Computed values

| crystal | symmetry | system | functional | remark | result |
|---|---|---|---|---|---|
| cubic PdAl2 intermetallic | Fm-3m | - | GGA-PBEsol | - | elastic constant C44 40.51 GPa; Poisson's ratio (Hill average) 0.361; longitudinal speed of sound in a polycrystal 5.686 km/s; transverse speed of sound in a polycrystal 2.652 km/s; elastic Debye temperature 345.7 K |
| rhombohedral strontium palladium germanide (Sr2Pd3Ge) | R-3m | - | MACE-MPA-0 (machine-learned potential) | - | elastic constant C44 17.69 GPa; Poisson's ratio (Hill average) 0.323; longitudinal speed of sound in a polycrystal 3.751 km/s; transverse speed of sound in a polycrystal 1.919 km/s; elastic Debye temperature 233.5 K |
| ZrTaP | P-62m | - | MACE-MPA-0 (machine-learned potential) | - | elastic constant C44 120.2 GPa; Poisson's ratio (Hill average) 0.289; longitudinal speed of sound in a polycrystal 5.770 km/s; transverse speed of sound in a polycrystal 3.141 km/s; elastic Debye temperature 406.9 K |
| Ta2GeB | P63/mmc | - | PET-OMat-S (machine-learned potential) | - | elastic constant C44 162.2 GPa; Poisson's ratio (Hill average) 0.262; longitudinal speed of sound in a polycrystal 5.129 km/s; transverse speed of sound in a polycrystal 2.915 km/s; elastic Debye temperature 392.3 K |
| tetragonal Ba2Ca2InGa3Al4 | I4mm | - | PET-OMat-S (machine-learned potential) | - | elastic constant C44 17.49 GPa; Poisson's ratio (Hill average) 0.229; longitudinal speed of sound in a polycrystal 3.700 km/s; transverse speed of sound in a polycrystal 2.194 km/s; elastic Debye temperature 240.9 K |
| trigonal Cd6SSe4Te | P3m1 | - | GGA-PBEsol | - | elastic constant C44 12.49 GPa; Poisson's ratio (Hill average) 0.370; longitudinal speed of sound in a polycrystal 3.532 km/s; transverse speed of sound in a polycrystal 1.602 km/s; elastic Debye temperature 176.1 K |
| tetragonal K4OBrI | I4mm | - | SevenNet-l3i5 (machine-learned potential) | - | elastic constant C44 1.34 GPa; Poisson's ratio (Hill average) 0.356; longitudinal speed of sound in a polycrystal 2.731 km/s; transverse speed of sound in a polycrystal 1.290 km/s; elastic Debye temperature 132.9 K |
| cubic CaLaAuCu intermetallic | F-43m | - | GGA-PBEsol | - | elastic constant C44 26.39 GPa; Drude plasma energy (mean over directions) 4.483 eV; resistivity times mean free path, ρλ (mean over directions) 12.52 10⁻¹⁶ Ω m²; Poisson's ratio (Hill average) 0.328; longitudinal speed of sound in a polycrystal 3.484 km/s; transverse speed of sound in a polycrystal 1.761 km/s |
| Pt2ZnGa2 | P-3m1 | - | MACE-MPA-0 (machine-learned potential) | - | elastic constant C44 41.65 GPa; Poisson's ratio (Hill average) 0.355; longitudinal speed of sound in a polycrystal 3.990 km/s; transverse speed of sound in a polycrystal 1.891 km/s; elastic Debye temperature 247.7 K |
| hexagonal magnesium titanium carbide (MgTi2C) | P63/mmc | - | MACE-MPA-0 (machine-learned potential) | - | elastic constant C44 43.71 GPa; Poisson's ratio (Hill average) 0.312 |
| cubic Mg2NiAg intermetallic | Fm-3m | - | BEEF-vdW | - | elastic constant C44 49.56 GPa; Poisson's ratio (Hill average) 0.320 |
| tetragonal YCuIn5 intermetallic | P4/mmm | - | PET-OMAD-S (machine-learned potential) | - | elastic constant C44 15.31 GPa; Poisson's ratio (Hill average) 0.367; longitudinal speed of sound in a polycrystal 3.368 km/s; transverse speed of sound in a polycrystal 1.545 km/s; elastic Debye temperature 183.7 K |
| Fe2SnGe | P4/mmm | - | PET-OMat-S (machine-learned potential) | - | elastic constant C44 34.65 GPa; Poisson's ratio (Hill average) 0.351; longitudinal speed of sound in a polycrystal 4.730 km/s; transverse speed of sound in a polycrystal 2.265 km/s; elastic Debye temperature 316.3 K |
| cubic Ca2Ir intermetallic | Fm-3m | - | r²SCAN | - | elastic constant C44 13.32 GPa; Poisson's ratio (Hill average) 0.316; longitudinal speed of sound in a polycrystal 3.766 km/s; transverse speed of sound in a polycrystal 1.952 km/s; elastic Debye temperature 217.6 K |
| hexagonal La2Zn2GeSn | P-6m2 | - | PET-OMat-S (machine-learned potential) | - | elastic constant C44 50.09 GPa; Poisson's ratio (Hill average) 0.218; longitudinal speed of sound in a polycrystal 4.285 km/s; transverse speed of sound in a polycrystal 2.574 km/s; elastic Debye temperature 289.9 K |
| Cd7S3SeTe3 | R3m | - | Stillinger-Weber (force field) | - | elastic constant C44 25.57 GPa; Poisson's ratio (Hill average) 0.272; longitudinal speed of sound in a polycrystal 3.913 km/s; transverse speed of sound in a polycrystal 2.190 km/s; elastic Debye temperature 236.5 K |
| MgGa2Ge | P4/mmm | - | PET-OMat-S (machine-learned potential) | doubtful: it relaxed to a cell whose proportions differ from the given one's by over 8% | elastic constant C44 5.89 GPa; Poisson's ratio (Hill average) 0.414; longitudinal speed of sound in a polycrystal 3.703 km/s; transverse speed of sound in a polycrystal 1.419 km/s; elastic Debye temperature 179.5 K |
| trigonal TiMoSi3C5 | P3m1 | - | PET-OMat-S (machine-learned potential) | - | elastic constant C44 53.82 GPa; Poisson's ratio (Hill average) 0.307; longitudinal speed of sound in a polycrystal 8.455 km/s; transverse speed of sound in a polycrystal 4.461 km/s; elastic Debye temperature 657.1 K |
| rhombohedral iridium boride (IrB4) | R-3m | - | MACE-MPA-0 (machine-learned potential) | doubtful: it relaxed to a cell whose proportions differ from the given one's by over 8% | elastic constant C44 126.0 GPa; Poisson's ratio (Hill average) 0.307; longitudinal speed of sound in a polycrystal 7.165 km/s; transverse speed of sound in a polycrystal 3.782 km/s; elastic Debye temperature 622.1 K |
| rhombohedral strontium scandium oxide (Sr3Sc4O9) | R3 | - | MACE-MPA-0 (machine-learned potential) | - | elastic constant C44 37.98 GPa; Poisson's ratio (Hill average) 0.290; longitudinal speed of sound in a polycrystal 6.797 km/s; transverse speed of sound in a polycrystal 3.699 km/s; elastic Debye temperature 508.6 K |
| rhombohedral mercury cadmium sulfide (Hg3Cd5S8) | R3m | - | PET-MAD-S 1.6 (machine-learned potential) | - | elastic constant C44 11.17 GPa; Poisson's ratio (Hill average) 0.395; longitudinal speed of sound in a polycrystal 3.626 km/s; transverse speed of sound in a polycrystal 1.509 km/s; elastic Debye temperature 172.3 K |
| Sc3N2 | R-3m | - | PET-OMat-S (machine-learned potential) | - | elastic constant C44 4.18 GPa; Poisson's ratio (Hill average) 0.360 |
| CoRh7 | Fm-3m | - | GGA-PBEsol | not the ground state | elastic constant C44 200.0 GPa; largest spin moment on one atom 1.892 μB; Poisson's ratio (Hill average) 0.260; longitudinal speed of sound in a polycrystal 6.318 km/s; transverse speed of sound in a polycrystal 3.600 km/s; elastic Debye temperature 503.7 K |
| trigonal lanthanum platinum iodide (LaPtI) | P-3m1 | - | MACE-MPA-0+D3(BJ) (machine-learned potential) | - | elastic constant C44 8.53 GPa; Poisson's ratio (Hill average) 0.349 |
| tetragonal SrAg5Cd intermetallic | I-4m2 | - | SevenNet-l3i5 (machine-learned potential) | - | elastic constant C44 12.74 GPa; Poisson's ratio (Hill average) 0.381; longitudinal speed of sound in a polycrystal 3.154 km/s; transverse speed of sound in a polycrystal 1.386 km/s; elastic Debye temperature 167.1 K |
| rhombohedral indium aluminum phosphide (In5Al3P8) | R3m | - | PET-MAD-S 1.6 (machine-learned potential) | - | elastic constant C44 31.31 GPa; Poisson's ratio (Hill average) 0.282; Vickers hardness (empirical estimate) 5.382 GPa; longitudinal speed of sound in a polycrystal 5.453 km/s; transverse speed of sound in a polycrystal 3.003 km/s; elastic Debye temperature 346.9 K |
| tetragonal Ag2HgSiTe4 | I-42m | - | PET-OMAD-S (machine-learned potential) | - | elastic constant C44 18.52 GPa; highest zone-centre vibration of the computed cell 337.4 cm⁻¹; Poisson's ratio (Hill average) 0.358; longitudinal speed of sound in a polycrystal 3.143 km/s; transverse speed of sound in a polycrystal 1.477 km/s; elastic Debye temperature 157.9 K |
| Zr2Cd3 | P4/nmm | - | GGA-PBEsol | - | elastic constant C44 63.49 GPa; Poisson's ratio (Hill average) 0.313; longitudinal speed of sound in a polycrystal 4.130 km/s; transverse speed of sound in a polycrystal 2.156 km/s; elastic Debye temperature 261.5 K |
| Cd5S4Te | R3m | - | MACE-MPA-0 (machine-learned potential) | - | elastic constant C44 12.10 GPa; Poisson's ratio (Hill average) 0.363; longitudinal speed of sound in a polycrystal 3.624 km/s; transverse speed of sound in a polycrystal 1.682 km/s; elastic Debye temperature 185.2 K |
| tetragonal Mg3BN3 | P4/mmm | external pressure of 5 GPa | PET-OMAD-S (machine-learned potential) | - | elastic constant C44 39.18 GPa; Poisson's ratio (Hill average) 0.287 |
| Ca2NF | R-3m | - | PET-OMAD-S (machine-learned potential) | - | elastic constant C44 43.14 GPa; Poisson's ratio (Hill average) 0.192; longitudinal speed of sound in a polycrystal 6.586 km/s; transverse speed of sound in a polycrystal 4.066 km/s; elastic Debye temperature 541.5 K |
| trigonal BaRhPO6 | P312 | - | SevenNet-0+D3(BJ) (machine-learned potential) | - | elastic constant C44 38.91 GPa; Poisson's ratio (Hill average) 0.346; longitudinal speed of sound in a polycrystal 5.480 km/s; transverse speed of sound in a polycrystal 2.656 km/s; elastic Debye temperature 372.5 K |